GGA-PBEsol gives a neutral Ni vacancy (12-fold site) in Ni6Zn2C [P4/mmm] (36-atom cell) (remark: doubtful: the average over energy may be far from the value at the Fermi level itself, and can even change the other way) an average DOS within approximately ±0.4 eV of the Fermi level of 0.655 states/eV per atom.
GGA-PBEsol predicts that orthorhombic Ga5As3Te3 [Pmm2, orthorhombic] has an average DOS within approximately ±0.4 eV of the Fermi level of 0.075 states/eV per atom.
evGW@r2SCAN predicts that Se_{Be} in wurtzite-derived beryllium silicon nitride (1 in every 8 substituted) has a calculated largest energy gap near the Fermi level of 3.577 eV and a calculated occupied-unoccupied gap of 3.577 eV.
HSEsol predicts that tetragonal Nb4TaCN4 [I4mm, tetragonal] has a calculated bandgap energy of 0.00 eV.
MACE-MPA-0 (machine-learned potential) predicts that monoclinic TiScLa2O6 [P2_1/c, monoclinic] has a K0 of 152 GPa.
r2SCAN+D3(BJ) predicts that the (100) surface plane of tetragonal TaCaNO2 [I4/mcm, tetragonal] (slab thickness = 10.9 Å) has an EA of 3.14 eV.
r²SCAN gives monoclinic Hf8C2N3 [C2/m, monoclinic] a unit-cell edge length a of 10.56 Å, a lattice parameter b of 6.464 Å, a unit-cell parameter c of 5.548 Å, a calculated density of 13.10 g/cc, a mean nearest-neighbor separation of 2.232 Å and a β (conventional cell) of 91.15 deg.
HISS predicts that the (110) surface plane of tetragonal Zn4Pd5Pt4 [I4/m, tetragonal] (slab thickness = 20.5 Å) has a calculated bandgap energy of 0.00 eV.
GGA-PBEsol gives Ta_{Mo} (site 2 of 2) in hexagonal Mo3K2As3 [P-6m2, hexagonal] (1 in every 12 substituted) a substitution energy of 0.08 eV.
r²SCAN gives La4PtCu3 [Pmm2] a Debye temperature derived from elastic moduli of 135.7 K.
GGA-PBEsol gives Ga_{Hf}^0 (site 2 of 2) in hexagonal GaCuHf4C2 [P-6m2, hexagonal] (32 atoms per supercell, pure elements as reference) a defect formation energy of 1.99 eV.
SevenNet-l3i5 (machine-learned potential) gives monoclinic Al2MoNi3B4 [Cm, monoclinic] (remark: doubtful: it relaxed to a cell whose proportions differ from the given one's by over 8%) a volume of 10.0 Å³ per atom.
GGA-PBEsol gives monoclinic ordered BeZnTe1.5S0.5 [Cm, monoclinic] a CBM effective mass of 0.36 m_0.
GGA-PBEsol predicts that orthorhombic AgTlK2H4 [Imm2, orthorhombic] (remark: doubtful: the cell and its end members may not have kept one structure) has an energy of mixing ΔE_mix (reference states: Tl3AgH4 and K3AgH4, both in space group Imm2) of -103.5 meV atom⁻¹.
LDA predicts that rhombohedral Bi2S2Te [R3m, rhombohedral] has a calculated bandgap energy of 0.73 eV.
r²SCAN gives orthorhombic Cd2OSe [Pnma, orthorhombic] a volume of 20.3 Å³ per atom.
HISS gives MgScRhPd [F-43m] an average DOS within approximately ±0.2 eV of the Fermi level of 0.407 states/eV per atom and an average band velocity magnitude at EF of 4.837 10⁵ m/s.
GGA-PBEsol predicts that Be_{Pb} in rocksalt lead selenide [Fm-3m, cubic] (1 in every 16 substituted) (remark: doubtful: a label or description may not fit the structure that was computed) has a doped-site bond distance d_avg, averaged over the 6 nearest neighbours of 2.789 Å.
HSE gives V_{Ge}^0 in trigonal Ti6GeSi2 [P31m, trigonal] (54 atoms per supercell, pure elements as reference) (remark: doubtful: it includes the strain energy of another functional's geometry) a defect formation energy of 3.03 eV.
TASK predicts that the (100) surface plane of orthorhombic antimony oxysulfide [Cmc2_1, orthorhombic] (slab thickness = 7.7 Å) (remark: doubtful: the cells may differ in a second way, such as a distortion that only some of them made, so their differences needn't come from the stated change) has a valence band maximum below the vacuum level of 5.33 eV.
r²SCAN predicts that Ruddlesden–Popper Sr3V2O7 [I4/mmm] has a unit-cell edge length a of 3.813 Å, a unit-cell parameter c of 20.25 Å, a calculated density of 5.378 g/cc, a mean nearest-neighbor separation of 2.082 Å and a mean bond length at the Sr site for 9-fold coordination of 2.666 Å. When it is measured, a = 3.839, c = 20.25 Å (tetragonal, polycrystal, powder X-ray diffraction).
PBEsol+D3(BJ) gives monoclinic Sr6SeTe5 [C2/m, monoclinic] a calculated bandgap energy of 1.72 eV.
GGA-PBEsol gives trigonal Cd6Se5Te [P31m, trigonal] a reciprocal of the direction-averaged inverse hole effective mass of 0.162 m_0, a Hill shear modulus of 14.90 GPa, a Hill-averaged Young's modulus of 40.71 GPa, an elastic stiffness c11 of 71.56 GPa and an elastic stiffness c12 of 43.08 GPa.
r²SCAN gives Mo_{In} in L12 InPt3 (1 in every 8 substituted) a substitution energy of 0.06 eV.